Computed values

r2SCAN+rVV10 gives Fe$_2$PCl (space group No. 99) (-1% strain applied along the [110] axis) a density of states within about 0.2 eV of the Fermi energy of 0.508 states/eV per atom, an average v$_F$ of 3.231 10⁵ m/s, a spin polarization P close to the Fermi level of 7.20 % and a largest single-site spin moment (m$_{max}$) of 2.571 μ_B. DFT (PBEsol) predicts that TiMoN$_2$ (space group No. 187) ((10-10) plane strained biaxially by -3%, remaining dimensions unchanged) has a density of states within about 0.2 eV of the Fermi energy of 0.369 states/eV per atom, an average v$_F$ of 2.304 10⁵ m/s, a strain energy of 50.89 meV per atom and an avg. in-plane stress (+ = tension) of -29.05 GPa. DFT (PBEsol) gives a 2D sheet of NaGaSSe a density of states within about 0.2 eV of the Fermi energy of 1.387 states/eV per atom. DFT (PBEsol) gives Fe2PBr (space group R-3m) (at 3 GPa) (remark: doubtful) a density of states within about 0.2 eV of the Fermi energy of 0.515 states/eV per atom and a spin polarization P close to the Fermi level of -63.65 %.